Simulation summary

1. Cu3NbSeS3 in R3m: DFT-PBE electron effective mass 1.23 m_e
2. GeP3 in R-3m: BLYP density of states within about 0.4 eV of the Fermi level 0.208 states/eV per atom
3. WNbS3Se in C2/m: PBE+D3(BJ) mean spacing of the layers 6.079 Å
4. Si2CGe in P-4m2, (100) surface, 5.2 Å film: DFT-PBEsol work function 4.77 eV